Calculated properties

crystal, symmetry, case, theory, theoretical band-gap energy [eV]
PtPdGeSi, Pm, -3% strain applied along the [100] axis, GGA-PBEsol, 0.00
Al2PBr, R-3m, P = 1.5 GPa, GGA-PBE, 0.00